According to rev-vdW-DF2, solid Os(C9H12)(C6H10)(CO) (C9H12 has SMILES C1=CC2CC=CC(C1)C2, C6H10 has SMILES C=C(C)C(=C)C) (molecular crystal, space group P-1, 2 formula units per primitive cell, hypothetical packing copied from the Ru analogue) (remark: this method missed its lab check on differences between like compounds; melting and decomposition are ignored; this method overstates metal-organics' vapor pressures, on average over tenfold; this functional's sublimation energies depend on the pseudopotentials) has a log10 of the vapor pressure in Pa (25 °C) of -2.8, a log10 of the vapor pressure in Pa (75 °C) of -0.1, a log10 of the vapor pressure in Pa (125 °C) of 1.9, a log10 of the vapor pressure in Pa (175 °C) of 3.5 and a sublimation temperature at a vapor pressure of 1 Torr of 403 K.
According to r2SCAN, an ordered alloy with B on 1 of 4 Al sites in AlN [P63mc] (wurtzite structure, neutral Al3BN4 cell of symmetry Cm, B fills whole (0001) planes, in tension along [0001], other stresses relaxed) (remark: the cell distorts with no load, and only one orientation of that was followed; B has broken a bond, so the cell is no longer wurtzite) has a transverse strain (perpendicular to the load and to [-12-10], at 1% tensile strain) of -0.2 %, a transverse strain (perpendicular to the load and to [-12-10], at 2.5% tensile strain) of -0.5 %, a transverse strain (perpendicular to the load and to [-12-10], at 5% tensile strain) of -1.1 %, a transverse strain (perpendicular to the load and to [-12-10], at 7.5% tensile strain) of -1.5 %, a transverse strain (perpendicular to the load and to [-12-10], at 10% tensile strain) of -2.0 % and a transverse strain (perpendicular to the load and to [-12-10], at 12.5% tensile strain) of -2.4 %.
According to r2SCAN, an O atom (bonded to 1 Ga and 2 Zn; 3.33 Å from the defect) at an O vacancy (charge +2; the missing O was bonded to 3 Zn; nearest metals Zn at 2.1 Å, Zn at 2.7 Å, Zn at 2.7 Å, Ga at 3.2 Å and Zn at 3.3 Å) in a-Ga-Zn-O (cation ratio Ga:Zn = 1:2) (remark: not checked against measurements; a learned potential made the glass; includes a lasting rearrangement of the glass; without the cell's charged background, about 0.2 eV higher per unit of positive charge; with the core hole its sign may differ) has an initial-state O 1s binding-energy shift (relative to its element's mean in the defect-free film) of -0.18 eV and an initial-state O 1s binding-energy shift (relative to the same atom without the defect) of 0.13 eV.
At the r2SCAN+rVV10 level, the reaction O-H* + O-Zr(OH)3* → (O)2Zr(OH)2* + H2O (condensation; following O-H* + ZrCl4 → O-ZrCl3* + HCl and then O-ZrCl3* + H2O → O-ZrCl2(OH)* + HCl and then O-ZrCl2(OH)* + H2O → O-ZrCl(OH)2* + HCl and then O-ZrCl(OH)2* + H2O → O-Zr(OH)3* + HCl; the grafted Zr is bonded to one O and two OH of the surface) on hydroxylated Al2O3(0001) of the α phase, with 15.3 bridging OH groups per nm² (1.37 nm² cell) (remark: not checked against measurements) shows an activation barrier of 0.64 eV, a reverse barrier (from the adsorbed products) of 0.29 eV and an overall barrier (largest rise from any state to a later one, desorption included) of 1.45 eV.
At the r2SCAN+rVV10 level, a Cr atom (in C4CrO4; bonded to 4 C, and to 3 Rh of the surface) of reacted Cr(CO)6 (split into C4CrO4 (on Rh) and 2 × CO (on Rh)) on bare Rh(111) (coverage 1.01 per nm²) (remark: other products may be lower) shows a shortest bond length Cr-C of 1.88 Å, a longest bond length Cr-C of 2.02 Å, a shortest bond length Cr-Rh (to the surface) of 2.42 Å, a longest bond length Cr-Rh (to the surface) of 2.62 Å and a height above the adsorbate-free surface's top heavy atom of 1.9 Å.
According to HSE06 on r2SCAN geometries, an O atom (bonded to 3 In; 2.42 Å from the defect) at two interstitial H from a split H2 (charge 0; as one H on metal and a hydroxyl; the metals nearest to either H are Zn at 1.9 Å, In at 1.9 Å, Ga at 2.4 Å, In at 2.5 Å and Zn at 3.2 Å) in amorphous InGaZnO4 of low density (4.75 g/cm³) (remark: such values missed their lab check; a learned potential made the glass) has a quadrupole coupling C_Q of ¹⁷O of 5.95 MHz.
According to HSE06, Zn on Si's site next to interstitial C in diamond cubic Si [Fd-3m] (net spin 1 μB at charge -1 and 0 μB at charge -2, in a metastable form at charge -1) (remark: the same atoms are lower as another defect; such energies were too low in their lab check) has a vertical photoionization energy (electron release from charge -2) of 0.24 eV, a vertical emission energy if radiative (hole capture at charge -2) of 0.90 eV and a vertical photoionization energy (hole release from charge -1) of 1.10 eV.
At the rev-vdW-DF2 level, AlCl3 adsorbed on an aluminum-terminated Al3Ta(110) slab precovered with 7.2 bromine atoms per nm² (1.4 nm² cell) (remark: the surface itself rearranges; the layer has a lower arrangement that the search missed; may include a further rebuilding of the surface) shows a shortest bond from adsorbate Cl to surface Al of 2.51 Å and a longest Al-Cl bond length within the adsorbate of 2.23 Å.
At the r2SCAN molecular dynamics level, the recoil ejection of MoH from the surface of molybdenum (110) (clean starting surface, added hydrogen coverage 14.3 nm⁻²) (kick along the outward normal to the group MoH as a whole with ligands that it shared with its neighbours, which has 10 Mo-Mo, 2 Mo-H and 2 H-Mo bonds to the surface and whose Mo lies 1.08 Å below the highest atom, 0.84 nm² cell at 0 K, one trajectory after a recoil of 8.426 eV, the departing fragment being the kicked atoms with any ligands that hung on them, less any that have broken away) shows a magnetic moment within the departing fragment's atomic spheres (at 13.99 fs) of 0.00 μB, a magnetic moment within the departing fragment's atomic spheres (at 27.19 fs) of 2.09 μB, a magnetic moment within the departing fragment's atomic spheres (at 42 fs) of 2.68 μB, a magnetic moment within the departing fragment's atomic spheres (at 60.69 fs) of 3.55 μB, a magnetic moment within the departing fragment's atomic spheres (at 80.46 fs) of 3.82 μB and a magnetic moment within the departing fragment's atomic spheres (at 109.06 fs) of 4.24 μB.
At the DD-PBE0 on HSE06 geometries level, a nearest-neighbor Lu_Hf–Lu_Hf pair in monoclinic HfO2 (charge -1, spin 1/2, about C1 symmetry, nucleus: O with 2 Hf at 2.00 to 2.09 Å and 1 Lu at 2.16 Å, 2.81 Å from the atom with the most spin) (remark: this charge is never the stable one) shows an isotropic ¹⁷O hyperfine coupling a of -5.40 MHz, an axial ¹⁷O hyperfine coupling b (A∥ = a + 2b) of -5.15 MHz, a quadrupole coupling eQVzz/h of ¹⁷O of 1.06 MHz and a net spin on the atom (in its Voronoi cell) of 0.028 electrons.
According to TASK on r2SCAN geometries, AlAs (F-43m) with 6.25% of the Al atoms replaced by C (1.4×10²¹ cm⁻³) (periodic array of neutral dopants, at the undoped r2SCAN lattice, no spin-orbit coupling) (remark: not checked against measurements; one dopant per cell can't show mixed charge states) has a number of free carriers per dopant in the host's bands of 0.00.
At the optB88-vdW//rev-vdW-DF2 level, AlCl2 adsorbed on the Al/Cu-terminated (001) surface of η2-CuAl, indexed with b < c < a (remark: the same calculation in rev-vdW-DF2 missed its lab check) shows a formation energy (against Al(s), HCl(g) and H2(g)) of -3.54 eV.
At the HSE06 (relaxed in HSE06) level, interstitial hydrogen in amorphous indium tin zinc oxide (In:Sn:Zn = 4:1:1) (150-atom sample no. 3) (remark: a learned potential made the glass; not checked against measurements; the RPA puts such levels lower in energy) shows a transition level below conduction band (+1/-1, between each charge's most stable site, counting only the hydride at -1) of -1.36 eV and a transition level below conduction band (+1/-1, between each charge's most stable site) of -1.05 eV.
At the harmonic transition-state theory on rev-vdW-DF2 level, Si3H8* → SiH3SiH2* + SiH3* on F-precovered, Si-terminated Mo3Si(110) (14.8 F/nm²) (1.35 nm² cell) (remark: this method missed its lab check on clean surfaces' barriers; the surface itself rearranges; the layer rearranges into a higher form than its reference, and a lower one may exist; the layer rearranges into a lower form than its reference; the layer has a lower arrangement that the search missed; counts from the reactant's rearranged layer; the top may be too high, as its layer is in a higher form than the reactant's; may include a further rebuilding of the surface; the barrier may be too low, as DFT didn't follow the whole path; an earlier saddle may be higher) shows a log10 of the backward rate constant in s⁻¹ (300 °C, per site at unit coverages) of -13.9.
At the r2SCAN level, a nearest-neighbor P_C–Mg_Si pair in 4H-SiC [P6_3mc, hexagonal] (4H polytype, charge -1, C3v symmetry, local vibrational mode: the 3rd highest of 5, mostly of atoms other than the defect's Mg, 2-fold degenerate, in a phonon gap) (remark: its lab check passed, but had no case like this) shows an isotope shift of the harmonic wavenumber (²⁶Mg in place of ²⁴Mg at the defect's Mg) of -2.0 cm-1.
At the r2SCAN+rVV10 level, the etch step (*O)3Si(OH) + H2O(g) → (*O)2Si(OH)2 + *OH (H2O breaking the Si-O back bond, with a neighbouring group of the surface as the proton's relay) on α-cristobalite SiO2(101) with 4.9 NH2 per nm² (1.63 nm² cell) (remark: this method missed its lab check on barriers; a higher saddle may lie on the way; the surface is metastable, as it has a lower form) shows an activation barrier (from the adsorbed state) of 1.72 eV, a transition-state energy (relative to the separated reactants) of 1.14 eV and a reverse barrier of 1.21 eV.
According to HSE06 on r2SCAN geometries, an O atom (bonded to 1 In and 2 Ga; 3.34 Å from the defect) at interstitial H (charge +1; as a hydroxyl; nearest metals Ga at 2.4 Å, Ga at 2.7 Å, Ga at 2.7 Å, Ga at 3.4 Å and In at 3.5 Å) in In-Ga-Zn oxide (amorphous, 2:3:1 metal atomic ratio) (remark: such values missed their lab check; a learned potential made the glass) has a quadrupole coupling C_Q of ¹⁷O of 6.15 MHz.
At the HSE06 level, Rh_Zr in baddeleyite (ZrO2) (charge +1, spin 1, about C1 symmetry, nucleus: O with 1 Rh at 2.03 Å and 3 Zr at 2.19 to 2.32 Å, 2.03 Å from the atom with the most spin) shows a principal ¹⁷O hyperfine value (smallest in size) of -1.73 MHz, a principal ¹⁷O hyperfine value (middle in size) of -3.90 MHz, a principal ¹⁷O hyperfine value (largest in size) of 5.61 MHz and a core-polarization part of the isotropic ¹⁷O hyperfine coupling of 2.67 MHz.
At the r2SCAN level, an O atom (of a hydroxyl; neighbours Ga at 1.91 Å (which has 5 O), Zn at 2.07 Å (5 O); H at 0.971 Å; 0.97 Å from the defect) at interstitial H (charge +1; as a hydroxyl; nearest metals Ga at 2.3 Å, Ga at 2.4 Å, Zn at 2.5 Å, Zn at 2.9 Å and Ga at 3.1 Å) in In-Ga-Zn oxide (amorphous, 1:3:2 metal atomic ratio) (remark: not checked against measurements; a learned potential made the glass; includes a lasting rearrangement of the glass; without the cell's charged background, about 0.2 eV higher per unit of positive charge; with the core hole its sign may differ) shows an initial-state O 1s binding-energy shift (relative to its element's mean in the defect-free film) of -0.01 eV and an initial-state O 1s binding-energy shift (relative to the same atom without the defect) of 0.59 eV.
At the DLPNO-CCSD(T)/CBS//B3LYP-D4 plus ωB97M-V/SMD solvation level, water-induced Si–O bond scission of Si(OH)2F-OH in aqueous medium (3 further explicit waters, in pure water, associative path) (remark: this method missed its lab check; the change with temperature is unreliable) shows a log10 of the Eyring rate per bond in s⁻¹ (80 °C, in pure water) of 0.8 and a log10 of the Eyring rate per bond in s⁻¹ (160 °C, in pure water) of 1.1.
At the r2SCAN level, a metal with a share of the trapped electrons at an O vacancy holding one H (charge -1; with two electrons trapped on metals) in In-Ga-Zn oxide (amorphous, 5:1:3 metal atomic ratio) (remark: such values missed their lab check; a learned potential made the glass; most sites may ionize in a larger cell; most sites are probably less stable than at charge +1) shows a size of the quadrupole coupling C_Q of ⁷¹Ga (mean over 4 sites where that is Ga) of 16.2 MHz, a size of the quadrupole coupling C_Q of ⁷¹Ga (lowest of 4 sites where that is Ga) of 14.5 MHz, a size of the quadrupole coupling C_Q of ⁷¹Ga (highest of 4 sites where that is Ga) of 20.0 MHz and a scatter (1σ) of the size of the quadrupole coupling C_Q of ⁷¹Ga (over 4 sites where that is Ga) of 2.6 MHz.
According to r2SCAN, vacancy-mediated Ir diffusion in WSi2 [I4/mmm, tetragonal] (starting from Ir on Si's site and a vacancy of Si, whose lowest pair has Ir moved to W's site) (remark: not checked against measurements; an upper bound; sensitive to the numerical settings; activation energies built on it missed their lab check) has a migration barrier (within the (001) plane) of 1.27 eV, a upper bound on the migration barrier (in all three dimensions) of 3.59 eV and a top of the highest hop in which the guest moves (above the lowest guest-vacancy pair) of 0.68 eV.
According to RPBE on r2SCAN geometries, an added Bi atom in a-Ta50C25N25 (relaxed from the largest voids, mean over sites) (remark: the same calculation in r2SCAN missed its lab check; a learned potential made the glass; other atoms move most in some hops; an estimate, as the glass settled further at some sites; single hops understate the barrier to diffusion) has a solution energy at the easiest hop's saddle (against bulk Bi) of 6.16 eV.
According to rev-vdW-DF2//r2SCAN+rVV10, the etch step *PdF + *F → PdF2(g) (the Pd is an adatom, and takes F from the terrace) on Pd(111) with 3.8 F per nm² on its terrace (1.05 nm² cell) (remark: not checked against measurements; its electronic state is in doubt; the open-shell product is less sure; the saddle may be that of another motion) has an overall barrier (largest rise from any state to a later one, desorption included) of 2.94 eV.